Relaxed structures from a DFT study of the reaction SiH2CH3* + H* → SiH2* + CH4(g) (elimination from an adsorbed fragment; the group's CH3 leaves with the other site's H) at neighbouring atoms of two dimers in one row (Ge-SiH2CH3 and Ge-H) on otherwise H-covered Ge(001)-2×1

They can include metastable forms and reference structures, such as a clean host or a free molecule. Learned potentials proposed many of the starting structures, and made any amorphous part.

A slab (CGe112H52Si), relaxed in r2SCAN+rVV10 with the first 64 atoms held:
166
Lattice="16.001 0 0 0 16.001 0 0 0 27.5" pbc="T T F"
H 2 0.829 6
H 6 0.829 6
H 10.001 0.829 6
H 14.001 0.829 6
H 2 3.171 6
H 6 3.171 6
H 10.001 3.171 6
H 14.001 3.171 6
H 2 4.829 6
H 6 4.829 6
H 10.001 4.829 6
H 14.001 4.829 6
H 2 7.171 6
H 6 7.171 6
H 10.001 7.171 6
H 14.001 7.171 6
H 2 8.83 6
H 6 8.83 6
H 10.001 8.83 6
H 14.001 8.83 6
H 2 11.172 6
H 6 11.172 6
H 10.001 11.172 6
H 14.001 11.172 6
H 2 12.83 6
H 6 12.83 6
H 10.001 12.83 6
H 14.001 12.83 6
H 2 15.172 6
H 6 15.172 6
H 10.001 15.172 6
H 14.001 15.172 6
Ge 2 2 7
Ge 6 2 7
Ge 10.001 2 7
Ge 14.001 2 7
Ge 2 6 7
Ge 6 6 7
Ge 10.001 6 7
Ge 14.001 6 7
Ge 2 10.001 7
Ge 6 10.001 7
Ge 10.001 10.001 7
Ge 14.001 10.001 7
Ge 2 14.001 7
Ge 6 14.001 7
Ge 10.001 14.001 7
Ge 14.001 14.001 7
Ge 0 2 8.414
Ge 4 2 8.414
Ge 8.001 2 8.414
Ge 12.001 2 8.414
Ge 0 6 8.414
Ge 4 6 8.414
Ge 8.001 6 8.414
Ge 12.001 6 8.414
Ge 0 10.001 8.414
Ge 4 10.001 8.414
Ge 8.001 10.001 8.414
Ge 12.001 10.001 8.414
Ge 0 14.001 8.414
Ge 4 14.001 8.414
Ge 8.001 14.001 8.414
Ge 12.001 14.001 8.414
Ge 4.031 0 9.822
Ge 7.969 0 9.823
Ge 12.031 0 9.823
Ge 15.969 0 9.823
Ge 4.031 4 9.822
Ge 7.969 4 9.822
Ge 12.033 3.999 9.822
Ge 15.969 4.001 9.823
Ge 4.031 8 9.822
Ge 7.969 8.001 9.822
Ge 12.033 8 9.821
Ge 15.97 8 9.823
Ge 4.031 12.001 9.822
Ge 7.969 12.001 9.822
Ge 12.033 12.001 9.822
Ge 15.969 12 9.823
Ge 2 0 11.15
Ge 10.001 3.998 11.147
Ge 10.002 8 11.146
Ge 10.002 12.003 11.147
Ge 9.999 0 11.151
Ge 2 4 11.15
Ge 2 8 11.151
Ge 2 12 11.15
Ge 6 0 11.32
Ge 14 0 11.322
Ge 6 4 11.32
Ge 14 4.001 11.323
Ge 5.999 8.001 11.319
Ge 14.001 8 11.321
Ge 6 12.001 11.32
Ge 14 11.999 11.322
Ge 2 2 12.513
Ge 10 2.001 12.514
Ge 2 6 12.514
Ge 10.003 6 12.507
Ge 2.002 10 12.515
Ge 10.004 10.002 12.505
Ge 2 14 12.513
Ge 9.999 14 12.514
Ge 6 2 12.782
Ge 14 2.001 12.785
Ge 6.001 6.001 12.78
Ge 13.999 6.002 12.787
Ge 6.001 10 12.781
Ge 13.999 9.998 12.786
Ge 6 14.001 12.783
Ge 14 14 12.784
Ge 0.118 2 14.074
Ge 3.882 2 14.073
Ge 8.117 2.002 14.073
Ge 11.881 2 14.075
Ge 0.118 6.001 14.075
Ge 3.884 6 14.072
Ge 8.122 6.013 14.061
Ge 11.876 6.002 14.074
Ge 0.119 10 14.075
Ge 3.885 10 14.075
Ge 8.124 9.988 14.06
Ge 11.877 9.998 14.073
Ge 0.118 14 14.072
Ge 3.882 14 14.073
Ge 8.116 13.999 14.075
Ge 11.881 14 14.075
Ge 0.753 -0.001 15.333
Ge 3.248 -0.001 15.333
Ge 8.75 0.001 15.334
Ge 11.246 -0.001 15.335
Ge 0.755 4 15.335
Ge 3.25 4 15.334
Ge 8.745 4.01 15.327
Ge 11.241 4.002 15.334
Ge 0.756 8 15.336
Ge 3.252 7.999 15.336
Ge 11.224 8.001 15.334
Ge 0.753 12.001 15.334
Ge 3.249 12 15.336
Ge 8.746 11.99 15.327
Ge 11.242 11.998 15.333
Ge 8.719 8.001 15.368
H 3.783 0 16.776
H 8.215 0.001 16.777
H 11.781 -0.001 16.777
H 0.22 3.998 16.778
H 3.785 4.001 16.776
H 8.211 4.009 16.771
H 11.774 4.005 16.778
H 0.22 8 16.778
H 3.788 7.998 16.779
H 11.777 8.002 16.772
H 0.216 12.002 16.776
H 3.783 12.003 16.779
H 8.214 11.985 16.772
H 11.777 11.997 16.776
H 0.217 15.999 16.776
Si 7.765 8.013 17.555
H 6.86 9.192 17.642
H 6.929 6.789 17.693
H 9.731 7.214 18.832
H 9.682 8.978 18.794
C 9.069 8.08 18.892
H 8.605 8.088 19.88

A slab (Ge112H48Si), relaxed in r2SCAN+rVV10 with the first 64 atoms held:
161
Lattice="16.001 0 0 0 16.001 0 0 0 27.5" pbc="T T F"
H 2 0.829 6
H 6 0.829 6
H 10.001 0.829 6
H 14.001 0.829 6
H 2 3.171 6
H 6 3.171 6
H 10.001 3.171 6
H 14.001 3.171 6
H 2 4.829 6
H 6 4.829 6
H 10.001 4.829 6
H 14.001 4.829 6
H 2 7.171 6
H 6 7.171 6
H 10.001 7.171 6
H 14.001 7.171 6
H 2 8.83 6
H 6 8.83 6
H 10.001 8.83 6
H 14.001 8.83 6
H 2 11.172 6
H 6 11.172 6
H 10.001 11.172 6
H 14.001 11.172 6
H 2 12.83 6
H 6 12.83 6
H 10.001 12.83 6
H 14.001 12.83 6
H 2 15.172 6
H 6 15.172 6
H 10.001 15.172 6
H 14.001 15.172 6
Ge 2 2 7
Ge 6 2 7
Ge 10.001 2 7
Ge 14.001 2 7
Ge 2 6 7
Ge 6 6 7
Ge 10.001 6 7
Ge 14.001 6 7
Ge 2 10.001 7
Ge 6 10.001 7
Ge 10.001 10.001 7
Ge 14.001 10.001 7
Ge 2 14.001 7
Ge 6 14.001 7
Ge 10.001 14.001 7
Ge 14.001 14.001 7
Ge 0 2 8.414
Ge 4 2 8.414
Ge 8.001 2 8.414
Ge 12.001 2 8.414
Ge 0 6 8.414
Ge 4 6 8.414
Ge 8.001 6 8.414
Ge 12.001 6 8.414
Ge 0 10.001 8.414
Ge 4 10.001 8.414
Ge 8.001 10.001 8.414
Ge 12.001 10.001 8.414
Ge 0 14.001 8.414
Ge 4 14.001 8.414
Ge 8.001 14.001 8.414
Ge 12.001 14.001 8.414
Ge 4.034 -0.001 9.824
Ge 7.967 0 9.826
Ge 12.025 -0.001 9.827
Ge 15.966 0 9.825
Ge 4.029 3.999 9.818
Ge 7.964 4.004 9.824
Ge 12.036 4.001 9.819
Ge 15.976 3.999 9.818
Ge 4.032 8.002 9.822
Ge 7.953 8.002 9.819
Ge 12.027 8.002 9.823
Ge 15.973 8.001 9.819
Ge 4.04 12.002 9.821
Ge 7.973 11.993 9.836
Ge 12.036 11.999 9.822
Ge 15.977 12.003 9.819
Ge 1.999 -0.002 11.146
Ge 2.001 3.998 11.149
Ge 10.006 3.979 11.145
Ge 2 8.004 11.149
Ge 9.987 8.014 11.143
Ge 2.006 12.006 11.145
Ge 10.02 12.007 11.167
Ge 9.995 15.98 11.158
Ge 5.99 3.994 11.317
Ge 14.008 3.985 11.309
Ge 5.994 8.017 11.33
Ge 13.999 8.006 11.311
Ge 5.996 12.01 11.33
Ge 14.009 12.021 11.31
Ge 6 15.987 11.326
Ge 13.994 15.996 11.323
Ge 1.998 1.997 12.511
Ge 9.991 1.986 12.512
Ge 1.998 6.001 12.508
Ge 9.957 6.008 12.491
Ge 2.002 10.006 12.508
Ge 9.938 9.988 12.55
Ge 2.001 14.002 12.513
Ge 9.977 13.993 12.546
Ge 5.995 1.994 12.775
Ge 13.996 1.997 12.786
Ge 5.973 5.999 12.764
Ge 14.029 5.995 12.751
Ge 6.013 10.015 12.8
Ge 14.021 10.015 12.758
Ge 6.035 14 12.808
Ge 13.982 14.003 12.798
Ge 11.913 5.946 14.035
Ge 0.116 1.996 14.071
Ge 3.88 1.996 14.07
Ge 8.106 1.972 14.067
Ge 11.872 1.988 14.071
Ge 0.122 5.999 14.073
Ge 3.872 6.002 14.073
Ge 8.076 5.994 14.062
Ge 0.122 10.012 14.068
Ge 3.883 10.009 14.067
Ge 11.927 10.145 14.084
Ge 8.126 13.867 14.142
Ge 0.113 14.003 14.065
Ge 3.891 14 14.062
Ge 11.863 13.983 14.095
Ge 8.088 10.178 14.155
Ge 11.091 8.047 14.91
Ge 0.75 3.996 15.332
Ge 3.246 3.997 15.33
Ge 8.709 3.989 15.319
Ge 11.2 3.986 15.326
Ge 0.747 8.007 15.325
Ge 3.243 8.009 15.326
Ge 8.617 8.049 15.294
Ge 0.753 12.01 15.332
Ge 3.247 12.007 15.331
Ge 0.753 15.997 15.332
Ge 3.248 15.995 15.329
Ge 8.72 15.954 15.311
Ge 11.22 15.995 15.334
Ge 11.083 12.049 15.408
Ge 8.542 12.021 15.812
H 11.891 11.989 16.724
H 3.782 0.002 16.772
H 8.214 0.019 16.764
H 11.76 0.018 16.775
H 0.212 4.003 16.773
H 3.78 4.004 16.773
H 8.194 3.997 16.768
H 11.764 4.046 16.755
H 0.208 8.005 16.766
H 3.772 8.003 16.771
H 0.21 12 16.771
H 3.778 12.004 16.774
H 0.214 15.999 16.773
Si 8.223 7.866 17.633
H 6.758 7.785 17.862
H 8.867 6.633 18.152
H 8.776 9.043 18.345

A slab (Ge112H50Si), relaxed in r2SCAN+rVV10 with the first 64 atoms held:
163
Lattice="16.001 0 0 0 16.001 0 0 0 27.5" pbc="T T F"
H 2 0.829 6
H 6 0.829 6
H 10.001 0.829 6
H 14.001 0.829 6
H 2 3.171 6
H 6 3.171 6
H 10.001 3.171 6
H 14.001 3.171 6
H 2 4.829 6
H 6 4.829 6
H 10.001 4.829 6
H 14.001 4.829 6
H 2 7.171 6
H 6 7.171 6
H 10.001 7.171 6
H 14.001 7.171 6
H 2 8.83 6
H 6 8.83 6
H 10.001 8.83 6
H 14.001 8.83 6
H 2 11.172 6
H 6 11.172 6
H 10.001 11.172 6
H 14.001 11.172 6
H 2 12.83 6
H 6 12.83 6
H 10.001 12.83 6
H 14.001 12.83 6
H 2 15.172 6
H 6 15.172 6
H 10.001 15.172 6
H 14.001 15.172 6
Ge 2 2 7
Ge 6 2 7
Ge 10.001 2 7
Ge 14.001 2 7
Ge 2 6 7
Ge 6 6 7
Ge 10.001 6 7
Ge 14.001 6 7
Ge 2 10.001 7
Ge 6 10.001 7
Ge 10.001 10.001 7
Ge 14.001 10.001 7
Ge 2 14.001 7
Ge 6 14.001 7
Ge 10.001 14.001 7
Ge 14.001 14.001 7
Ge 0 2 8.414
Ge 4 2 8.414
Ge 8.001 2 8.414
Ge 12.001 2 8.414
Ge 0 6 8.414
Ge 4 6 8.414
Ge 8.001 6 8.414
Ge 12.001 6 8.414
Ge 0 10.001 8.414
Ge 4 10.001 8.414
Ge 8.001 10.001 8.414
Ge 12.001 10.001 8.414
Ge 0 14.001 8.414
Ge 4 14.001 8.414
Ge 8.001 14.001 8.414
Ge 12.001 14.001 8.414
Ge 4.031 0 9.822
Ge 7.969 0 9.823
Ge 12.032 0 9.823
Ge 15.969 0 9.823
Ge 4.032 4 9.822
Ge 7.969 4 9.822
Ge 12.033 4 9.822
Ge 15.97 4 9.823
Ge 4.031 8 9.822
Ge 7.969 8.001 9.822
Ge 12.032 8 9.822
Ge 15.97 8.001 9.823
Ge 4.032 12.001 9.822
Ge 7.969 12.001 9.822
Ge 12.033 12.001 9.822
Ge 15.97 12.001 9.822
Ge 2 0 11.149
Ge 10 0 11.15
Ge 2.001 4.001 11.149
Ge 10.001 3.999 11.148
Ge 2 8 11.149
Ge 10.001 8 11.148
Ge 2 12.001 11.149
Ge 10.001 12.002 11.147
Ge 6 0 11.32
Ge 14 0 11.321
Ge 6.001 4 11.321
Ge 14.001 4 11.32
Ge 6 8 11.32
Ge 14 8 11.32
Ge 6.001 12.001 11.32
Ge 14.001 12.001 11.32
Ge 2 2 12.512
Ge 10 2 12.513
Ge 2.001 6.001 12.513
Ge 10.003 5.999 12.509
Ge 2.001 10 12.512
Ge 10.003 10.002 12.509
Ge 2 14.001 12.512
Ge 10.001 14.001 12.512
Ge 6 2 12.782
Ge 14 2 12.783
Ge 6.001 6.001 12.782
Ge 14.001 6 12.782
Ge 6.001 10 12.782
Ge 14.001 10.001 12.781
Ge 6 14.001 12.782
Ge 14 14.001 12.783
Ge 0.118 2 14.071
Ge 3.882 2 14.071
Ge 8.118 2.001 14.071
Ge 11.882 2.001 14.074
Ge 0.118 6 14.071
Ge 3.883 6 14.073
Ge 8.122 6.006 14.068
Ge 11.882 5.997 14.07
Ge 0.118 10.001 14.071
Ge 3.883 10 14.073
Ge 8.121 9.995 14.068
Ge 11.882 10.003 14.07
Ge 0.117 14.001 14.071
Ge 3.882 14.001 14.071
Ge 8.118 14 14.07
Ge 11.881 14 14.073
Ge 0.752 0 15.332
Ge 3.248 0 15.332
Ge 8.751 -0.001 15.332
Ge 11.247 0 15.333
Ge 0.752 4 15.332
Ge 3.247 4 15.333
Ge 8.75 4.003 15.331
Ge 11.246 4.001 15.335
Ge 0.752 8 15.332
Ge 3.247 8 15.333
Ge 11.244 8.001 15.323
Ge 0.752 12.001 15.332
Ge 3.247 12.001 15.332
Ge 8.75 11.998 15.33
Ge 11.245 12 15.334
Ge 8.745 8 15.353
H 0.217 -0.001 16.775
H 3.783 0.001 16.775
H 11.781 0 16.776
H 0.217 3.999 16.774
H 3.779 3.999 16.776
H 8.214 3.999 16.774
H 11.779 4.006 16.778
H 0.217 8 16.775
H 3.778 8.001 16.777
H 11.774 8.001 16.769
H 0.217 12 16.774
H 3.778 12.003 16.776
H 8.214 12.001 16.772
H 11.778 11.997 16.777
H 8.215 15.999 16.774
H 6.501 7.954 17.647
Si 7.985 7.996 17.601
H 8.526 6.808 18.309
H 8.457 9.223 18.292

A slab (Ge112H48Si), relaxed in r2SCAN+rVV10 with the first 64 atoms held:
161
Lattice="16.001 0 0 0 16.001 0 0 0 27.5" pbc="T T F"
H 2 0.829 6
H 6 0.829 6
H 10.001 0.829 6
H 14.001 0.829 6
H 2 3.171 6
H 6 3.171 6
H 10.001 3.171 6
H 14.001 3.171 6
H 2 4.829 6
H 6 4.829 6
H 10.001 4.829 6
H 14.001 4.829 6
H 2 7.171 6
H 6 7.171 6
H 10.001 7.171 6
H 14.001 7.171 6
H 2 8.83 6
H 6 8.83 6
H 10.001 8.83 6
H 14.001 8.83 6
H 2 11.172 6
H 6 11.172 6
H 10.001 11.172 6
H 14.001 11.172 6
H 2 12.83 6
H 6 12.83 6
H 10.001 12.83 6
H 14.001 12.83 6
H 2 15.172 6
H 6 15.172 6
H 10.001 15.172 6
H 14.001 15.172 6
Ge 2 2 7
Ge 6 2 7
Ge 10.001 2 7
Ge 14.001 2 7
Ge 2 6 7
Ge 6 6 7
Ge 10.001 6 7
Ge 14.001 6 7
Ge 2 10.001 7
Ge 6 10.001 7
Ge 10.001 10.001 7
Ge 14.001 10.001 7
Ge 2 14.001 7
Ge 6 14.001 7
Ge 10.001 14.001 7
Ge 14.001 14.001 7
Ge 0 2 8.414
Ge 4 2 8.414
Ge 8.001 2 8.414
Ge 12.001 2 8.414
Ge 0 6 8.414
Ge 4 6 8.414
Ge 8.001 6 8.414
Ge 12.001 6 8.414
Ge 0 10.001 8.414
Ge 4 10.001 8.414
Ge 8.001 10.001 8.414
Ge 12.001 10.001 8.414
Ge 0 14.001 8.414
Ge 4 14.001 8.414
Ge 8.001 14.001 8.414
Ge 12.001 14.001 8.414
Ge 4.03 0 9.822
Ge 7.968 -0.001 9.823
Ge 12.032 -0.001 9.823
Ge 15.971 0.001 9.821
Ge 4.03 4 9.821
Ge 7.968 4.002 9.823
Ge 12.033 4 9.822
Ge 15.971 4 9.822
Ge 4.031 8 9.821
Ge 7.969 8.001 9.825
Ge 12.033 8.001 9.824
Ge 15.97 8 9.821
Ge 4.031 12.001 9.821
Ge 7.968 12 9.824
Ge 12.033 12 9.824
Ge 15.97 12.001 9.822
Ge 2 0 11.149
Ge 2 4 11.149
Ge 10.003 3.999 11.148
Ge 2 8 11.149
Ge 2 12.001 11.149
Ge 9.998 -0.001 11.151
Ge 10.001 8.001 11.155
Ge 10.001 12.002 11.153
Ge 5.999 0.002 11.319
Ge 14.003 0.001 11.318
Ge 5.997 3.999 11.318
Ge 14.002 3.997 11.318
Ge 5.998 7.999 11.32
Ge 14.003 7.999 11.319
Ge 5.997 12.002 11.32
Ge 14.002 12.004 11.32
Ge 2 2 12.512
Ge 10 2 12.509
Ge 2 6 12.512
Ge 9.995 6.004 12.516
Ge 2.001 10.001 12.511
Ge 10.004 10.003 12.525
Ge 2 14.001 12.511
Ge 10.007 13.996 12.519
Ge 5.999 2.001 12.781
Ge 14.001 1.999 12.782
Ge 5.995 5.998 12.781
Ge 14.003 5.998 12.78
Ge 5.992 10.001 12.78
Ge 14.007 10 12.779
Ge 5.997 14.002 12.781
Ge 14.004 14.004 12.781
Ge 0.118 2 14.072
Ge 3.882 2 14.072
Ge 8.118 2.002 14.066
Ge 11.881 1.998 14.068
Ge 0.118 5.999 14.069
Ge 3.88 6 14.074
Ge 8.111 6 14.07
Ge 11.891 6.003 14.076
Ge 0.119 10.002 14.069
Ge 3.88 9.999 14.073
Ge 8.101 10.004 14.077
Ge 11.902 9.995 14.085
Ge 0.119 14.002 14.071
Ge 3.881 14.002 14.071
Ge 8.108 13.993 14.078
Ge 11.891 14.005 14.076
Ge 0.753 0 15.333
Ge 3.248 0 15.333
Ge 8.75 0.001 15.324
Ge 11.245 0.002 15.332
Ge 0.751 4 15.333
Ge 3.247 4 15.334
Ge 8.751 4 15.33
Ge 11.246 3.998 15.325
Ge 0.746 8 15.328
Ge 3.241 8 15.333
Ge 8.727 7.999 15.348
Ge 0.752 12.001 15.331
Ge 3.248 12.001 15.332
Ge 11.259 12.002 15.331
Ge 11.247 7.998 15.361
Ge 8.743 11.998 15.368
H 0.217 -0.001 16.775
H 3.784 0 16.775
H 8.214 0.007 16.766
H 11.778 0.007 16.775
H 0.215 4 16.775
H 3.782 4 16.776
H 8.216 3.992 16.772
H 11.782 3.994 16.767
H 0.21 8 16.77
H 3.763 8.002 16.78
H 0.216 11.999 16.773
H 3.784 12.002 16.774
H 11.816 12.008 16.765
H 6.348 7.968 17.468
Si 7.832 8.01 17.545
H 8.311 6.828 18.306
H 8.245 9.247 18.255

A slab (CGe112H54Si), relaxed in r2SCAN+rVV10 with the first 64 atoms held:
168
Lattice="16.001 0 0 0 16.001 0 0 0 27.5" pbc="T T F"
H 2 0.829 6
H 6 0.829 6
H 10.001 0.829 6
H 14.001 0.829 6
H 2 3.171 6
H 6 3.171 6
H 10.001 3.171 6
H 14.001 3.171 6
H 2 4.829 6
H 6 4.829 6
H 10.001 4.829 6
H 14.001 4.829 6
H 2 7.171 6
H 6 7.171 6
H 10.001 7.171 6
H 14.001 7.171 6
H 2 8.83 6
H 6 8.83 6
H 10.001 8.83 6
H 14.001 8.83 6
H 2 11.172 6
H 6 11.172 6
H 10.001 11.172 6
H 14.001 11.172 6
H 2 12.83 6
H 6 12.83 6
H 10.001 12.83 6
H 14.001 12.83 6
H 2 15.172 6
H 6 15.172 6
H 10.001 15.172 6
H 14.001 15.172 6
Ge 2 2 7
Ge 6 2 7
Ge 10.001 2 7
Ge 14.001 2 7
Ge 2 6 7
Ge 6 6 7
Ge 10.001 6 7
Ge 14.001 6 7
Ge 2 10.001 7
Ge 6 10.001 7
Ge 10.001 10.001 7
Ge 14.001 10.001 7
Ge 2 14.001 7
Ge 6 14.001 7
Ge 10.001 14.001 7
Ge 14.001 14.001 7
Ge 0 2 8.414
Ge 4 2 8.414
Ge 8.001 2 8.414
Ge 12.001 2 8.414
Ge 0 6 8.414
Ge 4 6 8.414
Ge 8.001 6 8.414
Ge 12.001 6 8.414
Ge 0 10.001 8.414
Ge 4 10.001 8.414
Ge 8.001 10.001 8.414
Ge 12.001 10.001 8.414
Ge 0 14.001 8.414
Ge 4 14.001 8.414
Ge 8.001 14.001 8.414
Ge 12.001 14.001 8.414
Ge 4.031 0 9.822
Ge 7.969 0 9.822
Ge 12.031 0 9.822
Ge 15.967 0.001 9.821
Ge 4.032 4 9.823
Ge 7.969 4 9.822
Ge 12.034 3.999 9.821
Ge 15.971 4 9.823
Ge 4.031 8.001 9.822
Ge 7.968 8.001 9.823
Ge 12.031 8.001 9.822
Ge 15.97 8.001 9.823
Ge 4.032 12 9.823
Ge 7.968 12.001 9.822
Ge 12.03 12 9.823
Ge 15.969 12 9.822
Ge 1.998 0.004 11.146
Ge 10.003 3.996 11.146
Ge 10 8 11.15
Ge 1.999 12 11.149
Ge 10 15.999 11.15
Ge 2.001 4.002 11.151
Ge 2.001 8.002 11.15
Ge 9.998 11.998 11.151
Ge 6 0.001 11.319
Ge 13.999 0 11.32
Ge 6.001 4.001 11.32
Ge 14.002 3.999 11.32
Ge 5.999 8.002 11.322
Ge 14 8.001 11.321
Ge 6 11.999 11.322
Ge 14 12.001 11.319
Ge 2.001 2.001 12.514
Ge 10 1.998 12.512
Ge 2.002 6.003 12.514
Ge 10.006 5.995 12.506
Ge 2 10.001 12.515
Ge 9.999 9.998 12.516
Ge 1.994 14.005 12.505
Ge 9.998 13.998 12.513
Ge 6 2 12.782
Ge 14.001 2 12.783
Ge 6.001 6.002 12.782
Ge 14.002 5.999 12.781
Ge 5.998 10 12.788
Ge 13.999 10.002 12.782
Ge 6 14.001 12.779
Ge 13.997 14.001 12.782
Ge 0.119 2.002 14.073
Ge 3.884 2.001 14.074
Ge 8.118 2.001 14.071
Ge 11.882 1.999 14.073
Ge 0.119 6.002 14.072
Ge 3.885 6.005 14.074
Ge 8.125 6.005 14.061
Ge 11.884 5.996 14.07
Ge 0.116 10.002 14.071
Ge 3.881 10.005 14.079
Ge 8.116 9.995 14.078
Ge 11.882 10.003 14.072
Ge 0.115 14.004 14.068
Ge 3.878 14.006 14.058
Ge 8.116 13.999 14.073
Ge 11.879 13.999 14.073
Ge 0.752 0 15.333
Ge 8.751 -0.001 15.332
Ge 11.246 -0.001 15.334
Ge 0.754 4.002 15.334
Ge 3.25 4.003 15.334
Ge 8.751 4.004 15.329
Ge 11.247 3.999 15.334
Ge 0.751 8.003 15.334
Ge 3.247 8.003 15.339
Ge 11.243 7.999 15.322
Ge 0.749 12.005 15.328
Ge 3.243 12.014 15.324
Ge 8.748 11.998 15.337
Ge 11.244 12 15.336
Ge 3.249 15.998 15.33
Ge 8.744 7.996 15.354
H 0.219 4.002 16.776
H 3.786 4.004 16.776
H 8.211 4.002 16.77
H 11.786 3.997 16.775
H 0.214 8.002 16.776
H 3.775 8.001 16.784
H 11.782 7.999 16.765
H 0.217 12.005 16.772
H 3.775 12.045 16.764
H 8.208 12.001 16.778
H 11.779 12 16.778
H 0.216 15.997 16.775
H 3.788 15.985 16.771
H 8.215 15.997 16.775
H 11.781 15.998 16.776
Si 8.02 7.834 17.607
H 5.533 10.151 17.603
H 6.568 7.53 17.668
H 8.772 6.726 18.251
H 8.294 9.094 18.343
C 5.295 10.443 18.625
H 4.215 10.509 18.737
H 5.743 11.412 18.837
H 5.686 9.699 19.317

A slab (CGe112H52Si), relaxed in r2SCAN+rVV10 with the first 64 atoms held:
166
Lattice="16.001 0 0 0 16.001 0 0 0 27.5" pbc="T T F"
H 2 0.829 6
H 6 0.829 6
H 10.001 0.829 6
H 14.001 0.829 6
H 2 3.171 6
H 6 3.171 6
H 10.001 3.171 6
H 14.001 3.171 6
H 2 4.829 6
H 6 4.829 6
H 10.001 4.829 6
H 14.001 4.829 6
H 2 7.171 6
H 6 7.171 6
H 10.001 7.171 6
H 14.001 7.171 6
H 2 8.83 6
H 6 8.83 6
H 10.001 8.83 6
H 14.001 8.83 6
H 2 11.172 6
H 6 11.172 6
H 10.001 11.172 6
H 14.001 11.172 6
H 2 12.83 6
H 6 12.83 6
H 10.001 12.83 6
H 14.001 12.83 6
H 2 15.172 6
H 6 15.172 6
H 10.001 15.172 6
H 14.001 15.172 6
Ge 2 2 7
Ge 6 2 7
Ge 10.001 2 7
Ge 14.001 2 7
Ge 2 6 7
Ge 6 6 7
Ge 10.001 6 7
Ge 14.001 6 7
Ge 2 10.001 7
Ge 6 10.001 7
Ge 10.001 10.001 7
Ge 14.001 10.001 7
Ge 2 14.001 7
Ge 6 14.001 7
Ge 10.001 14.001 7
Ge 14.001 14.001 7
Ge 0 2 8.414
Ge 4 2 8.414
Ge 8.001 2 8.414
Ge 12.001 2 8.414
Ge 0 6 8.414
Ge 4 6 8.414
Ge 8.001 6 8.414
Ge 12.001 6 8.414
Ge 0 10.001 8.414
Ge 4 10.001 8.414
Ge 8.001 10.001 8.414
Ge 12.001 10.001 8.414
Ge 0 14.001 8.414
Ge 4 14.001 8.414
Ge 8.001 14.001 8.414
Ge 12.001 14.001 8.414
Ge 4.03 0 9.821
Ge 7.968 0 9.823
Ge 12.031 -0.001 9.823
Ge 15.969 0.001 9.82
Ge 4.03 4 9.821
Ge 7.968 4.001 9.822
Ge 12.035 4 9.821
Ge 15.972 4 9.821
Ge 4.031 8.001 9.822
Ge 7.968 8.002 9.825
Ge 12.033 8.002 9.824
Ge 15.972 8.001 9.822
Ge 4.031 12.001 9.822
Ge 7.967 11.999 9.825
Ge 12.031 12 9.825
Ge 15.971 12 9.822
Ge 1.998 0.004 11.146
Ge 2.001 4.002 11.149
Ge 10.005 3.995 11.145
Ge 2 12.001 11.15
Ge 2.001 8.002 11.151
Ge 10 8.001 11.156
Ge 9.999 11.998 11.156
Ge 9.998 15.998 11.151
Ge 5.999 0.002 11.318
Ge 14.002 0.002 11.317
Ge 5.997 3.999 11.317
Ge 14.003 3.997 11.318
Ge 5.998 8 11.322
Ge 14.004 7.999 11.319
Ge 5.998 12.001 11.322
Ge 14.002 12.004 11.32
Ge 2 2.002 12.512
Ge 10.001 1.999 12.508
Ge 2.002 6.002 12.512
Ge 10 6 12.51
Ge 2.003 10.002 12.516
Ge 9.999 9.999 12.533
Ge 1.995 14.005 12.505
Ge 10.005 13.994 12.52
Ge 5.998 2.001 12.781
Ge 14.001 2 12.782
Ge 5.996 5.998 12.78
Ge 14.006 5.998 12.779
Ge 5.992 10.001 12.786
Ge 14.008 10 12.778
Ge 5.996 14.003 12.78
Ge 14.002 14.005 12.779
Ge 0.118 2.002 14.072
Ge 3.882 2.002 14.072
Ge 8.118 2.001 14.065
Ge 11.881 1.998 14.068
Ge 0.12 6 14.07
Ge 3.882 6.002 14.074
Ge 8.116 5.996 14.061
Ge 11.894 6 14.072
Ge 0.119 10.003 14.07
Ge 3.88 10.004 14.084
Ge 8.097 10.002 14.093
Ge 11.904 9.995 14.084
Ge 0.116 14.005 14.067
Ge 3.877 14.007 14.06
Ge 8.106 13.992 14.08
Ge 11.89 14.005 14.076
Ge 0.752 0.001 15.332
Ge 3.247 0.001 15.33
Ge 8.749 0.001 15.324
Ge 11.245 0.002 15.332
Ge 0.753 4.001 15.333
Ge 3.248 4.002 15.334
Ge 8.751 4 15.327
Ge 11.246 3.998 15.325
Ge 0.749 8.001 15.332
Ge 3.244 7.999 15.339
Ge 8.732 7.989 15.348
Ge 0.748 12.006 15.327
Ge 3.242 12.015 15.327
Ge 11.26 12.002 15.332
Ge 11.251 7.996 15.352
Ge 8.743 12 15.376
H 0.217 -0.001 16.774
H 8.213 0.008 16.766
H 11.777 0.007 16.775
H 0.216 4.001 16.775
H 3.784 4.002 16.776
H 8.214 3.995 16.768
H 11.783 3.995 16.766
H 0.211 8 16.773
H 3.77 7.989 16.784
H 0.215 12.006 16.77
H 11.819 12.008 16.765
H 3.768 12.051 16.768
H 3.785 15.997 16.771
H 6.489 7.533 17.589
Si 7.945 7.83 17.58
H 5.398 10.076 17.629
H 8.665 6.721 18.257
H 8.195 9.094 18.317
C 5.158 10.365 18.651
H 4.077 10.411 18.766
H 5.587 11.343 18.859
H 5.568 9.631 19.341
